Simulation summary

free-standing (100)-oriented anatase TiO2 film (I41/amd, 8 cation layers thick), 2×1 cell, with 4 HCl taken up on each face per 72 Å² cell
functional: r2SCAN+rVV10
remark: not checked against measurements; sensitive to the arrangement of H; the k-mesh can miss a band edge
mean electron affinity χ of the two faces, referenced to the bulk conduction band minimum: 5.92 eV